Relaxed structures from a DFT study of interstitial O near the interface of amorphous Al2O3 on amorphous In3GaZn2O8

They can include metastable forms and reference structures, such as a clean host or a free molecule. Learned potentials proposed many of the starting structures, and made any amorphous part.

A periodic cell (Al52Ga10In30O159Zn20, charge -2), relaxed in r2SCAN:
271
Lattice="11 0 0 0 11 0 0 0 26.1985" pbc="T T T"
In 8.255 3.516 0.336
O 7.5 9.434 0.271
O 0.21 10.007 0.256
O 5.384 7.18 0.394
In 2.587 3.598 0.633
Zn 6.879 0.21 0.75
Zn 3.586 0.253 0.73
O 5.867 3.252 0.987
Ga 5.767 5.331 1
In 3.401 7.421 1.079
O 1.266 7.709 1.14
In 9.355 9.045 1.077
O 9.494 4.885 1.259
O 3.848 5.167 1.357
In 0.191 5.953 1.437
Zn 10.991 2.399 1.596
O 9.119 2.129 1.658
O 3.249 9.606 1.762
O 3.324 1.929 1.942
Zn 1.314 9.747 1.923
O 1.123 3.839 2.316
O 5.848 0.092 2.449
O 9.433 7.435 2.411
O 0.848 0.759 2.573
O 8.842 10.43 2.627
In 5.388 2.138 2.673
O 6.525 5.706 2.74
Zn 8.463 5.672 2.67
O 3.924 7.203 3.141
Zn 4.111 5.127 3.358
Ga 10.323 0.051 3.501
Ga 2.334 1.507 3.477
Zn 8.892 2.697 3.47
O 0.579 6.458 3.63
O 0.25 9.396 3.64
In 4.258 9.416 3.576
O 7.17 1.968 3.903
O 4.739 3.478 4.133
O 9.436 4.446 4.071
Ga 10.196 7.7 4.108
In 7.25 10.683 4.129
O 6.123 8.907 4.248
O 3.427 0.262 4.342
In 0.638 4.371 4.319
Zn 2.323 7.062 4.296
O 10.033 1.466 4.599
In 6.415 6.866 4.576
O 2.672 5.23 4.813
O 1.775 2.532 4.918
O 8.54 7.109 5.031
O 2.947 8.636 5.247
Zn 1.202 9.463 5.363
In 6.303 2.864 5.58
O 8.803 10.145 5.613
O 6.839 4.972 5.691
O 10.847 8.073 5.905
Zn 4.295 0.503 6.037
O 6.324 0.496 5.969
In 8.959 4.963 6.076
In 3.105 3.872 6.224
O 0.138 4.813 6.329
O 5.182 6.923 6.307
In 9.15 1.036 6.464
Zn 1.178 1.541 6.529
O 4.51 2.384 6.61
O 8.116 2.932 6.751
In 8.87 8.382 6.841
O 1.2 10.616 6.868
Zn 0.393 6.549 7.061
In 3.892 8.242 7.14
Zn 5.857 5.445 7.329
O 10.617 1.94 7.532
O 4.296 10.295 7.618
O 9.361 6.399 7.666
O 2.119 2.795 7.76
O 1.785 7.735 7.893
O 7.174 8.729 8.016
In 6.428 10.744 7.982
O 4.159 4.706 8.102
Ga 0.932 9.444 8.225
O 8.349 0.542 8.381
In 3.999 2.532 8.714
O 10.176 9.144 8.809
O 5.942 1.694 8.918
In 7.778 2.751 8.853
O 6.826 4.801 8.935
In 0.382 2.997 9.11
Zn 8.639 5.577 9.267
O 4.367 8.03 9.261
O 9.447 3.826 9.708
Zn 2.285 7.49 9.833
In 6.562 8.168 9.943
O 1.809 9.644 9.852
In 3.948 10.106 9.876
O 3.25 1.072 10.027
In 4.831 5.188 10.074
In 9.276 0.048 10.153
O 6.069 10.214 10.194
O 10.852 1.326 10.399
O 1.841 3.721 10.404
O 8.506 7.183 10.419
Ga 10.159 8.036 10.356
O 0.531 6.887 10.628
Zn 1.492 0.42 10.703
O 4.637 3.232 10.73
Zn 5.964 1.598 10.925
O 7.962 1.642 10.879
O 3.208 6.297 11.071
O 6.014 6.493 11.173
O 9.846 9.505 11.524
Ga 3.007 2.735 11.589
In 9.242 2.915 11.874
In 1.436 5.291 11.858
O 3.718 9.536 12.017
Zn 7.878 6.37 12.154
In 4.481 7.476 12.319
O 2.094 1.286 12.354
O 10.855 3.974 12.433
O 7.941 4.506 12.57
O 5.29 1.237 12.69
O 6.239 8.585 12.677
Zn 5.5 10.353 12.809
O 2.914 4.072 12.866
O 10.021 1.395 13.331
Ga 9.912 8.968 13.312
O 8.686 7.569 13.49
Ga 0.841 1.441 13.659
O 0.619 8.383 13.712
In 2.45 9.483 13.671
O 0.894 5.674 13.993
O 3.392 7.539 14.017
Ga 5.875 2.055 14.212
O 5.664 3.899 14.223
Al 10.962 4.219 14.163
Al 7.515 4.212 14.264
Zn 3.815 4.457 14.429
O 7.691 2.409 14.451
In 7.122 8.521 14.59
O 1.293 10.943 14.619
O 6.354 10.482 14.666
O 0.946 2.896 14.771
O 9.398 9.92 14.832
Al 0.744 7.096 14.935
O 9.421 4.511 14.975
In 9.134 1.086 15.243
O 7.254 5.707 15.322
O 3.06 9.402 15.722
O 10.193 7.256 15.832
O 5.228 1.585 15.936
O 4.033 5.785 15.924
Al 8.95 5.974 15.919
Al 3.628 7.653 15.88
O 5.609 7.683 15.928
O 1.908 6.914 16.207
Al 6.139 0.08 16.296
O 3.003 3.56 16.326
Al 9.758 8.955 16.325
Al 1.814 10.525 16.332
Al 5.757 5.853 16.393
Al 1.231 2.678 16.56
O 8.065 8.456 16.622
O 10.382 2.096 16.696
Al 2.36 5.243 16.745
O 7.822 0.403 16.802
O 2.047 1.164 16.893
Al 4.516 2.86 17.003
O 0.638 4.376 17.027
O 0.263 9.706 16.983
O 5.722 4.176 17.217
O 5.478 9.851 17.347
Al 9.752 3.599 17.411
O 8.856 5.169 17.484
Al 6.502 8.285 17.488
O 8.024 2.886 17.807
O 3.853 7.785 17.88
O 6.596 6.406 17.962
Al 7.251 4.46 18.116
O 2.549 10.261 18.186
Al 7.872 1.241 18.371
Al 4.08 9.46 18.353
O 4.167 2.025 18.489
O 2.533 5.385 18.497
Al 0.841 9.648 18.75
Al 2.484 1.145 18.775
O 1.408 2.646 18.77
Al 1.081 4.441 19.108
Al 2.79 7.023 19.078
O 6.424 0.631 19.161
O 10.17 3.536 19.181
O 1.354 8.021 19.25
O 6.777 8.565 19.225
O 9.295 0.922 19.38
O 10.981 5.803 19.436
O 10.167 9.14 19.356
O 0.782 0.294 19.534
Al 10.86 1.896 19.53
Al 7.175 6.863 19.695
O 7.518 4.723 19.858
Al 10.636 7.471 19.949
Al 5.013 1.519 20.02
Al 9.396 5.07 19.988
O 8.884 6.85 20.041
O 4.469 9.578 20.063
Al 6.269 9.971 20.315
Al 9.443 10.411 20.307
O 3.28 0.92 20.463
O 3.511 6.805 20.675
O 1.757 4.398 20.899
O 6.005 6.362 20.912
O 5.925 2.833 20.954
O 7.918 10.186 21.05
O 0.381 2.005 21.249
Al 6.159 4.619 21.337
O 5.567 0.373 21.424
O 1.904 9.871 21.508
Al 3.669 10.423 21.543
Al 0.925 0.335 21.608
O 9.815 4.66 21.651
Al 2.921 5.49 21.671
O 0.08 7.459 21.673
Al 4.922 7.476 21.811
O 10.347 10.558 21.799
O 6.104 8.806 21.936
Al 1.352 3.148 22.088
O 4.378 4.578 22.118
Al 6.518 1.68 22.246
Al 1.636 8.233 22.379
Al 0.081 5.776 22.559
O 3.526 8.515 22.567
Al 7.497 9.543 22.64
O 8.146 2.293 22.702
O 1.87 6.369 22.81
O 2.805 2.558 22.858
O 7.147 4.821 22.888
Al 8.807 4.145 23.038
O 3.836 0.014 23.317
O 0.63 4.095 23.352
O 8.925 8.832 23.395
Al 10.305 9.935 23.417
O 1.068 0.709 23.459
Al 4.215 3.435 23.511
O 7.091 0.035 23.591
O 5.467 2.057 23.648
O 5.013 6.763 23.563
O 9.732 5.862 23.772
O 0.694 8.914 23.869
Al 2.714 1.174 24.082
Al 8.457 1.402 24.226
Al 4.031 8.107 24.202
Al 5.353 10.985 24.237
Al 6.314 5.654 24.312
Al 9.07 7.327 24.395
O 9.797 0.259 24.555
O 9.371 3.337 24.617
O 7.334 7.241 24.622
O 5.193 4.296 24.742
O 5.279 9.249 24.787
Al 0.099 3.769 24.978
O 3.535 2.595 25.211
Al 0.509 0.522 25.304
O 2.706 7.995 25.324
Al 5.505 2.538 25.505
O 2.257 0.284 25.581
O 7.39 1.817 25.596
Al 0.909 8.405 25.611
O 10.151 7.726 25.742
Al 6.437 8.282 25.717
O 5.199 0.697 25.891
O 0.491 2.247 25.869
O 1.063 4.867 25.988
O 7.147 5.186 25.958

A periodic cell (Al52Ga10In30O159Zn20, charge +1, net moment 1 μB), relaxed in HSE06:
271
Lattice="11 0 0 0 11 0 0 0 26.1985" pbc="T T T"
O 0.855 4.792 0.043
O 7.522 9.412 0.217
O 0.267 10.037 0.202
In 8.242 3.509 0.413
O 5.478 7.056 0.54
Zn 6.917 0.198 0.756
Zn 3.624 0.278 0.769
In 2.39 3.724 1.046
O 9.04 5.233 1.027
O 6.041 3.183 1.112
Ga 5.689 5.205 1.053
In 3.43 7.433 1.091
O 1.288 7.745 1.123
In 9.374 9.156 1.081
In 10.854 6.222 1.288
O 3.809 5.157 1.454
Zn 10.967 2.007 1.62
O 9.111 2.203 1.689
O 3.273 9.604 1.734
O 3.305 1.939 1.918
Zn 1.32 9.719 1.985
O 5.859 0.117 2.365
O 9.401 7.502 2.364
O 1.079 3.341 2.577
O 8.84 10.487 2.612
O 0.838 0.572 2.699
In 5.341 2.098 2.749
O 6.431 5.646 2.775
Zn 8.377 5.671 2.808
O 3.866 7.22 3.141
Ga 2.255 1.556 3.5
Zn 8.869 2.638 3.535
Zn 4.186 5.188 3.49
O 0.507 6.351 3.495
In 4.184 9.4 3.61
O 0.213 9.28 3.667
Ga 10.237 10.893 3.749
O 7.132 1.929 3.944
O 9.38 4.44 4.035
Ga 10.191 7.63 4.089
In 7.208 10.687 4.125
O 4.724 3.468 4.16
Zn 2.243 7.01 4.25
O 6.086 8.923 4.189
O 3.515 0.329 4.271
In 0.592 4.325 4.351
O 10.037 1.47 4.633
In 6.405 6.91 4.616
O 2.619 5.198 4.827
O 1.788 2.488 5.029
O 8.518 7.104 4.957
O 2.889 8.602 5.217
Zn 1.151 9.386 5.423
O 8.928 10.169 5.481
In 6.287 2.869 5.605
O 6.831 4.978 5.679
O 10.824 7.971 5.881
Zn 4.326 0.489 6.022
O 6.378 0.456 5.996
In 8.926 4.926 6.082
In 3.068 3.837 6.255
O 0.07 4.796 6.303
O 5.123 6.896 6.259
In 9.132 1.046 6.497
Zn 1.167 1.514 6.622
O 4.512 2.366 6.619
O 8.082 2.929 6.765
In 8.905 8.375 6.815
O 1.12 10.58 6.883
Zn 0.353 6.501 7.109
In 3.85 8.212 7.113
Zn 5.826 5.432 7.314
O 10.577 1.994 7.541
O 9.314 6.372 7.637
O 4.31 10.243 7.567
O 2.11 2.789 7.825
O 1.759 7.708 7.881
O 7.183 8.71 7.901
In 6.428 10.725 8.003
O 4.14 4.684 8.081
Ga 0.914 9.417 8.255
O 8.352 0.518 8.403
In 4.005 2.493 8.712
O 10.16 9.085 8.772
O 5.954 1.685 8.945
In 7.763 2.76 8.868
O 6.796 4.8 8.922
In 0.345 2.983 9.149
O 4.378 7.968 9.188
Zn 8.611 5.566 9.261
O 9.412 3.821 9.747
Zn 2.217 7.483 9.836
In 6.543 8.085 9.799
In 3.966 10.035 9.836
O 1.823 9.597 9.851
O 3.304 0.983 9.953
In 4.753 5.214 10.041
O 6.08 10.104 10.142
In 9.254 0.099 10.21
Ga 10.1 8.044 10.345
O 10.897 1.269 10.361
O 1.743 3.786 10.439
O 8.458 7.178 10.402
Zn 1.564 0.424 10.665
O 4.56 3.256 10.713
O 0.466 6.9 10.653
Zn 5.925 1.656 10.932
O 7.956 1.688 10.91
O 3.162 6.323 11.064
O 5.965 6.497 11.129
O 9.811 9.51 11.515
Ga 2.938 2.86 11.597
In 9.181 2.988 11.93
In 1.353 5.351 11.887
O 3.721 9.521 12.008
Zn 7.812 6.444 12.169
O 2.114 1.362 12.305
In 4.46 7.469 12.298
O 10.788 4.027 12.512
O 5.346 1.202 12.687
O 7.955 4.591 12.695
O 6.208 8.525 12.743
Zn 5.511 10.314 12.769
O 2.877 4.18 12.862
O 10.04 1.429 13.321
Ga 9.925 8.976 13.301
O 8.694 7.599 13.515
Ga 0.861 1.466 13.607
In 2.468 9.462 13.664
O 0.624 8.406 13.756
O 0.869 5.698 14.039
O 3.396 7.543 14.018
Ga 5.911 1.992 14.212
Al 10.974 4.231 14.235
O 5.63 3.842 14.261
Al 7.407 4.207 14.309
Zn 3.812 4.456 14.418
O 7.714 2.432 14.457
In 7.143 8.56 14.586
O 1.363 10.977 14.571
O 6.366 10.506 14.672
O 0.989 2.896 14.754
O 9.429 9.958 14.814
Al 0.751 7.118 14.975
In 9.178 1.11 15.218
O 9.561 4.447 15.297
O 7.3 5.659 15.409
O 3.066 9.401 15.737
O 4.063 5.796 15.92
O 10.208 7.285 15.882
Al 3.639 7.653 15.854
O 5.637 7.704 15.936
O 5.28 1.593 15.953
Al 8.977 6.001 16.021
O 1.929 6.903 16.238
Al 6.177 0.091 16.299
O 3.049 3.552 16.293
Al 9.774 8.999 16.296
Al 1.827 10.549 16.276
Al 5.771 5.893 16.427
Al 1.266 2.66 16.517
O 8.086 8.496 16.599
O 10.436 2.074 16.697
Al 2.407 5.221 16.717
O 7.865 0.415 16.781
O 2.091 1.164 16.892
Al 4.573 2.895 16.967
O 0.71 4.347 17.042
O 0.28 9.763 16.954
Al 9.809 3.663 17.257
O 5.741 4.225 17.261
O 5.496 9.889 17.388
Al 6.538 8.334 17.454
O 8.906 5.246 17.632
O 8.073 2.933 17.733
O 3.859 7.784 17.856
O 6.638 6.477 17.969
Al 7.293 4.478 18.106
O 2.579 10.289 18.23
Al 7.968 1.291 18.303
Al 4.075 9.44 18.321
O 4.232 2.054 18.457
O 2.566 5.347 18.471
Al 2.551 1.162 18.721
Al 0.825 9.684 18.7
O 1.474 2.626 18.819
Al 2.689 7.02 18.933
O 10.228 3.553 19.107
Al 1.097 4.423 19.053
O 6.526 0.682 19.152
O 1.315 8.06 19.173
O 6.888 8.666 19.189
O 10.148 9.155 19.323
O 9.334 0.958 19.37
O 0.053 5.824 19.435
Al 10.899 1.92 19.503
O 0.781 0.272 19.587
Al 7.247 6.97 19.631
Al 5.093 1.5 19.923
O 7.488 4.676 19.875
Al 9.458 5.069 19.89
Al 10.66 7.494 19.917
O 8.92 6.829 20.038
O 4.535 9.407 20.107
Al 6.394 10.043 20.265
Al 9.499 10.448 20.285
O 3.394 0.887 20.382
O 3.405 6.891 20.541
O 5.976 6.527 20.77
O 1.782 4.434 20.933
O 5.747 2.816 21.098
O 7.98 10.273 21.09
O 0.394 2.009 21.248
Al 6.22 4.812 21.211
Al 4.809 7.835 21.249
O 5.597 0.369 21.353
Al 3.755 10.481 21.5
Al 0.938 0.32 21.552
O 9.891 4.656 21.593
Al 2.925 5.603 21.623
O 0.121 7.496 21.646
O 2.02 9.907 21.56
O 10.4 10.496 21.79
O 4.445 4.734 21.921
O 6.15 8.815 21.915
Al 1.353 3.165 22.081
Al 6.629 1.505 22.369
Al 4.488 3.084 22.414
Al 1.671 8.254 22.373
Al 0.131 5.792 22.496
O 3.612 8.406 22.551
Al 7.503 9.562 22.631
O 8.206 2.287 22.695
O 2.899 2.472 22.687
O 7.19 4.889 22.767
O 1.886 6.404 22.809
Al 8.866 4.204 22.968
O 3.982 0.021 23.272
O 1.123 0.736 23.406
O 0.707 4.074 23.418
Al 10.293 9.896 23.401
O 6.952 0.023 23.538
O 8.88 8.816 23.455
O 5.563 2.37 23.613
O 9.76 5.868 23.703
Al 2.763 1.098 23.938
O 4.942 6.459 23.928
O 0.713 8.931 23.866
Al 6.438 5.713 24.173
Al 4.067 7.9 24.171
Al 8.732 1.626 24.264
Al 5.356 10.758 24.342
Al 9.148 7.307 24.423
O 9.853 0.272 24.484
O 9.397 3.372 24.59
O 7.467 7.027 24.847
O 5.309 9.066 24.833
Al 0.142 3.713 25.029
Al 0.588 0.494 25.24
O 3.011 2.761 25.179
O 2.747 7.979 25.316
O 2.37 0.355 25.505
Al 5.833 2.576 25.46
O 4.098 3.411 25.508
O 6.466 4.492 25.452
O 7.523 1.783 25.565
Al 0.987 8.448 25.615
O 5.201 0.797 25.777
O 10.22 7.718 25.764
Al 6.476 8.148 25.817
O 0.4 2.154 25.874

A periodic cell (Al52Ga10In30O159Zn20), relaxed in HSE06:
271
Lattice="11 0 0 0 11 0 0 0 26.1985" pbc="T T T"
O 0.317 10.01 0.215
In 8.276 3.468 0.347
O 7.546 9.392 0.26
O 5.456 7.124 0.559
In 2.591 3.595 0.666
Zn 3.631 0.215 0.799
Zn 7.022 0.169 0.851
O 5.891 3.11 1.012
O 9.32 5.077 1.043
Ga 5.724 5.249 1.04
In 3.404 7.364 1.127
O 1.264 7.641 1.134
In 9.406 9.028 1.089
O 3.852 5.112 1.415
In 0.163 5.878 1.445
Zn 0.052 2.298 1.588
O 9.17 2.192 1.683
O 3.26 9.554 1.779
Zn 1.322 9.701 1.949
O 3.307 1.909 1.958
O 1.056 3.855 2.289
O 5.868 0.08 2.424
O 9.443 7.434 2.406
O 0.854 0.716 2.602
O 8.841 10.456 2.565
In 5.375 2.086 2.728
O 6.538 5.613 2.724
Zn 8.478 5.664 2.689
O 3.901 7.154 3.166
Zn 4.101 5.083 3.421
Ga 10.303 0.013 3.53
Ga 2.346 1.451 3.509
Zn 8.879 2.656 3.517
O 0.566 6.41 3.61
In 4.231 9.341 3.618
O 0.232 9.369 3.635
O 7.161 1.916 3.929
O 9.436 4.434 4.026
Ga 10.2 7.657 4.104
O 4.752 3.434 4.151
O 6.127 8.866 4.187
In 7.235 10.649 4.155
O 3.483 0.23 4.331
In 0.637 4.332 4.324
Zn 2.3 7.006 4.324
O 10.026 1.432 4.612
In 6.429 6.835 4.574
O 2.654 5.174 4.84
O 1.774 2.499 4.915
O 8.534 7.082 5.002
O 2.918 8.601 5.245
Zn 1.173 9.426 5.385
In 6.301 2.834 5.599
O 8.818 10.136 5.58
O 6.846 4.945 5.675
O 10.831 8.033 5.884
O 6.341 0.459 5.99
Zn 4.318 0.47 6.056
In 8.953 4.934 6.054
In 3.086 3.839 6.266
O 0.106 4.803 6.293
O 5.162 6.891 6.261
In 9.148 1.012 6.487
Zn 1.162 1.529 6.557
O 4.508 2.359 6.614
O 8.099 2.907 6.751
In 8.877 8.36 6.821
O 1.155 10.598 6.869
Zn 0.361 6.524 7.076
In 3.886 8.199 7.13
Zn 5.85 5.425 7.31
O 10.59 1.999 7.502
O 9.336 6.368 7.638
O 4.321 10.234 7.598
O 2.117 2.768 7.789
O 1.774 7.712 7.876
O 7.177 8.706 7.95
In 6.444 10.723 8.002
O 4.154 4.678 8.088
Ga 0.926 9.422 8.231
O 8.36 0.526 8.406
In 4.011 2.498 8.715
O 10.177 9.098 8.784
O 5.958 1.685 8.937
In 7.775 2.751 8.851
O 6.809 4.797 8.925
In 0.355 2.974 9.124
O 4.38 7.972 9.214
Zn 8.625 5.566 9.257
O 9.426 3.813 9.724
Zn 2.237 7.488 9.83
In 6.552 8.106 9.846
O 1.833 9.607 9.836
In 3.971 10.05 9.847
O 3.305 1.005 9.973
In 4.784 5.211 10.05
In 9.261 0.088 10.205
O 6.082 10.129 10.16
O 10.9 1.267 10.337
Ga 10.121 8.046 10.348
O 1.77 3.77 10.411
O 8.48 7.176 10.409
Zn 1.559 0.419 10.665
O 4.579 3.255 10.715
O 0.49 6.905 10.653
Zn 5.941 1.644 10.933
O 7.963 1.68 10.898
O 3.179 6.318 11.065
O 5.977 6.507 11.145
O 9.813 9.511 11.521
Ga 2.952 2.838 11.586
In 9.186 2.987 11.906
In 1.379 5.339 11.869
O 3.715 9.54 12.015
Zn 7.829 6.433 12.172
O 2.098 1.359 12.307
In 4.459 7.487 12.301
O 10.812 4.018 12.465
O 7.941 4.572 12.642
O 5.347 1.228 12.7
O 6.198 8.549 12.751
Zn 5.503 10.339 12.814
O 2.885 4.158 12.86
O 10.021 1.43 13.311
Ga 9.905 8.989 13.313
O 8.677 7.609 13.52
Ga 0.842 1.478 13.606
O 0.61 8.415 13.743
In 2.451 9.476 13.662
O 0.865 5.703 14.025
O 3.387 7.559 14.017
Ga 5.907 2.054 14.214
Al 10.944 4.246 14.191
O 5.672 3.898 14.262
Al 7.505 4.238 14.316
Zn 3.839 4.486 14.401
O 7.712 2.439 14.464
In 7.119 8.548 14.611
O 1.34 10.988 14.568
O 6.366 10.502 14.693
O 0.939 2.911 14.751
O 9.418 9.966 14.83
Al 0.736 7.126 14.959
O 9.439 4.513 15.09
In 9.153 1.114 15.222
O 7.27 5.727 15.379
O 3.053 9.423 15.726
O 5.26 1.612 15.942
O 4.043 5.814 15.915
O 10.194 7.298 15.87
Al 3.629 7.677 15.86
Al 8.96 6.013 15.971
O 5.613 7.725 15.954
O 1.911 6.925 16.226
Al 6.164 0.111 16.311
O 3.018 3.571 16.283
Al 9.761 9.007 16.317
Al 1.816 10.569 16.274
Al 5.756 5.905 16.411
Al 1.223 2.683 16.521
O 8.071 8.517 16.634
O 10.383 2.11 16.689
Al 2.371 5.235 16.697
O 7.844 0.453 16.808
O 2.058 1.186 16.882
Al 4.547 2.914 16.959
O 0.648 4.37 17.02
O 0.277 9.775 16.955
O 5.731 4.234 17.237
Al 9.775 3.639 17.376
O 5.492 9.902 17.401
Al 6.522 8.33 17.496
O 8.888 5.227 17.559
O 8.041 2.951 17.831
O 3.839 7.824 17.858
O 6.609 6.471 17.972
Al 7.261 4.519 18.119
O 2.582 10.323 18.229
Al 7.93 1.296 18.356
O 2.529 5.369 18.446
Al 4.077 9.474 18.35
O 4.207 2.089 18.454
Al 2.538 1.195 18.723
Al 0.826 9.707 18.701
O 1.43 2.642 18.783
Al 2.673 7.038 18.916
Al 1.081 4.442 19.077
O 6.472 0.685 19.167
O 10.213 3.571 19.167
O 1.308 8.081 19.175
O 6.787 8.619 19.25
O 10.151 9.184 19.313
O 9.334 0.978 19.389
O 0.028 5.843 19.441
O 0.788 0.281 19.601
Al 10.903 1.927 19.555
Al 7.204 6.895 19.691
O 7.477 4.837 19.868
Al 9.424 5.121 19.929
Al 10.646 7.523 19.921
Al 5.076 1.643 19.969
O 8.912 6.891 20.028
O 4.51 9.484 20.144
Al 6.372 10.104 20.273
Al 9.522 10.466 20.299
O 3.35 0.992 20.41
O 3.419 6.889 20.503
O 5.926 2.931 20.948
O 1.803 4.405 20.876
O 5.944 6.518 20.893
O 7.983 10.262 21.047
Al 4.796 7.885 21.235
O 0.449 2.003 21.276
Al 6.115 4.74 21.295
O 5.578 0.483 21.397
Al 3.785 10.638 21.515
Al 0.993 0.315 21.601
O 9.818 4.682 21.601
Al 2.939 5.576 21.572
O 0.114 7.509 21.645
O 2.096 9.905 21.593
O 10.435 10.51 21.797
O 6.102 8.909 21.963
Al 1.407 3.177 22.086
O 4.396 4.7 22.087
Al 6.468 1.825 22.305
Al 1.683 8.223 22.372
Al 0.088 5.787 22.505
O 3.617 8.252 22.601
Al 7.528 9.616 22.609
O 8.162 2.296 22.692
O 7.179 4.862 22.835
O 1.87 6.357 22.758
O 2.857 2.632 22.939
Al 8.849 4.104 22.971
O 3.996 0.063 23.319
O 0.602 4.093 23.324
O 1.19 0.694 23.447
O 8.912 8.851 23.394
Al 10.343 9.905 23.413
O 7.036 0.058 23.595
Al 4.171 3.651 23.577
O 5.62 2.554 23.725
O 9.741 5.885 23.726
O 0.74 8.891 23.865
Al 2.82 1.196 24.061
O 4.938 6.313 24.094
Al 8.526 1.432 24.228
Al 4.018 7.89 24.233
Al 6.62 5.69 24.279
Al 5.407 10.682 24.298
Al 9.161 7.364 24.378
O 9.864 0.268 24.501
O 9.365 3.322 24.595
O 4.299 5.138 24.669
O 7.447 7.165 24.755
O 5.323 8.983 24.766
Al 0.109 3.75 24.959
Al 0.606 0.516 25.261
O 3.78 2.792 25.282
O 2.729 7.949 25.36
O 2.375 0.424 25.585
O 7.461 1.715 25.638
Al 5.604 2.315 25.576
Al 0.943 8.383 25.628
O 6.789 4.77 25.729
O 10.186 7.776 25.724
O 5.237 0.547 25.829
O 0.5 2.227 25.838
Al 6.482 8.184 25.847
O 1.055 4.825 25.99
